Simulation summary

[r2SCAN] Li2CuGa (F-43m): density ρ = 4.61 g/cm^3, energy relative to competing phases = -5 meV/atom, cohesive energy per atom = 2.72 eV atom⁻¹, total DOS at the Fermi energy = 0.30 per eV per atom
[r2SCAN] tetragonal KSr8 (I4/mmm): density ρ = 2.34 g/cm^3, cohesive energy per atom = 1.65 eV atom⁻¹, total DOS at the Fermi energy = 0.65 per eV per atom
[r2SCAN] orthorhombic BaCaZr2O6 (Imm2): density ρ = 5.42 g/cm^3, energy relative to competing phases = 44 meV/atom, cohesive energy per atom = 6.81 eV atom⁻¹
[r2SCAN] cubic PtBiSb (P213): density ρ = 11.94 g/cm^3, energy relative to competing phases = 12 meV/atom, cohesive energy per atom = 3.89 eV atom⁻¹, total DOS at the Fermi energy = 0.18 per eV per atom
[r2SCAN] trigonal Sc2In4O9 (P-3c1): density ρ = 6.18 g/cm^3, energy relative to competing phases = 41 meV/atom, cohesive energy per atom = 5.34 eV atom⁻¹
[r2SCAN] PrAlGeH (P4/nmm): density ρ = 5.74 g/cm^3, energy relative to competing phases = 57 meV/atom, total DOS at the Fermi energy = 0.29 per eV per atom
[r2SCAN] In2HfS3 (P21/m): density ρ = 5.50 g/cm^3, energy relative to competing phases = 28 meV/atom, cohesive energy per atom = 4.45 eV atom⁻¹
[r2SCAN+rVV10] Tl5Hg2Te5 (C2/m): density ρ = 8.45 g/cm^3, energy relative to competing phases = 39 meV/atom, cohesive energy per atom = 2.39 eV atom⁻¹, total DOS at the Fermi energy = 0.23 per eV per atom
[r2SCAN] tetragonal Ag4GeO4 (P42/n): density ρ = 6.90 g/cm^3, energy relative to competing phases = -10 meV/atom, cohesive energy per atom = 3.69 eV atom⁻¹
[r2SCAN+D4] tetragonal ZrGeSb (P4/nmm): density ρ = 7.53 g/cm^3, energy relative to competing phases = 2 meV/atom, total DOS at the Fermi energy = 0.31 per eV per atom
[r2SCAN+U] NaMn3(CO3)4 (R32): density ρ = 3.32 g/cm^3, energy relative to competing phases = 19 meV/atom, total DOS at the Fermi energy = 0.25 per eV per atom
[r2SCAN+rVV10] gamma-Sr2GeSe4: density ρ = 4.66 g/cm^3, energy relative to competing phases = -12 meV/atom, cohesive energy per atom = 4.19 eV atom⁻¹; vs measured: density 4.66 g/cm³ (orthorhombic, calculated from lattice parameters)
[r2SCAN] cubic Ba6ZrO8 (Fm-3m): density ρ = 5.54 g/cm^3, energy relative to competing phases = 57 meV/atom, cohesive energy per atom = 5.70 eV atom⁻¹
[r2SCAN] hexagonal Mn3Fe3Ga2 (P-6m2): density ρ = 7.35 g/cm^3, energy relative to competing phases = 74 meV/atom, cohesive energy per atom = 3.75 eV atom⁻¹, total DOS at the Fermi energy = 0.67 per eV per atom
[r2SCAN] cubic Ge3P4 (P-43m): density ρ = 3.98 g/cm^3, energy relative to competing phases = 45 meV/atom, cohesive energy per atom = 3.57 eV atom⁻¹
[r2SCAN+rVV10] orthorhombic CaY4Hg2Te2 (Cmce): density ρ = 6.96 g/cm^3, energy relative to competing phases = 59 meV/atom, cohesive energy per atom = 3.93 eV atom⁻¹, total DOS at the Fermi energy = 0.07 per eV per atom
[r2SCAN] tetragonal CoRu6Si (P4/mmm): density ρ = 11.01 g/cm^3, energy relative to competing phases = 225 meV/atom, cohesive energy per atom = 5.84 eV atom⁻¹, total DOS at the Fermi energy = 0.98 per eV per atom
[r2SCAN] tetragonal Ga2SiTe (I-42d): density ρ = 4.75 g/cm^3, energy relative to competing phases = 24 meV/atom, cohesive energy per atom = 3.35 eV atom⁻¹
[r2SCAN] ZrMoMn (Cmcm): density ρ = 7.87 g/cm^3, energy relative to competing phases = 54 meV/atom, cohesive energy per atom = 4.95 eV atom⁻¹, total DOS at the Fermi energy = 0.76 per eV per atom
[r2SCAN+rVV10] cubic AgIn5S8 (F-43m): density ρ = 4.90 g/cm^3, energy relative to competing phases = -21 meV/atom, cohesive energy per atom = 3.64 eV atom⁻¹; vs measured: AgIn5S8 (spinel, Fd-3m): density 4.85 g/cm³ (directly measured, not X-ray)
[r2SCAN+U] Cu4Mo5O17 (P-1): density ρ = 5.26 g/cm^3, energy relative to competing phases = 16 meV/atom
[r2SCAN] triclinic K2Si4O9 (P-1): density ρ = 2.35 g/cm^3, energy relative to competing phases = -4 meV/atom, cohesive energy per atom = 5.92 eV atom⁻¹; vs measured: K2Si4O9 (phase not stated): density 2.335 g/cm³
[r2SCAN+U+rVV10] RbMoBr6 (R-3m): density ρ = 4.33 g/cm^3, energy relative to competing phases = 120 meV/atom, total DOS at the Fermi energy = 0.12 per eV per atom
[r2SCAN] NaTa3O8 (P21/c): density ρ = 7.94 g/cm^3, energy relative to competing phases = 0 meV/atom, cohesive energy per atom = 6.99 eV atom⁻¹
[r2SCAN] monoclinic Tm2GaSi (P21/m): density ρ = 8.40 g/cm^3, energy relative to competing phases = -13 meV/atom, total DOS at the Fermi energy = 0.52 per eV per atom
[r2SCAN] rhombohedral CuScTe2 (R3m): density ρ = 5.72 g/cm^3, energy relative to competing phases = 1 meV/atom, cohesive energy per atom = 4.04 eV atom⁻¹
[r2SCAN+rVV10] hexagonal AuScS2 (P63/mmc): density ρ = 5.68 g/cm^3, cohesive energy per atom = 4.91 eV atom⁻¹
[r2SCAN+rVV10] schafarzikite-type ZnSb2O4: density ρ = 5.81 g/cm^3, energy relative to competing phases = -10 meV/atom, cohesive energy per atom = 4.16 eV atom⁻¹
[r2SCAN] Ba2(CN2)F2 (Cmce): density ρ = 4.69 g/cm^3, energy relative to competing phases = 2 meV/atom, cohesive energy per atom = 5.62 eV atom⁻¹
[r2SCAN] rhombohedral Ti3Ru4Si (R-3m): density ρ = 8.63 g/cm^3, energy relative to competing phases = 13 meV/atom, cohesive energy per atom = 6.37 eV atom⁻¹, total DOS at the Fermi energy = 0.05 per eV per atom
[r2SCAN+rVV10] tetragonal PbC4O4 (I4/mcm): density ρ = 4.74 g/cm^3, energy relative to competing phases = 340 meV/atom, cohesive energy per atom = 5.78 eV atom⁻¹
[r2SCAN+U] rhombohedral Tl6TeO6 (R-3): density ρ = 9.51 g/cm^3, energy relative to competing phases = -40 meV/atom